First-principles data

When GaAs ((110) in-plane biaxial strain of -1.5%) is calculated with DFT-LDA, the E_strained − E_unstrained is 5.130 meV per atom and the mean in-plane stress (negative in compression) is -2.496 GPa.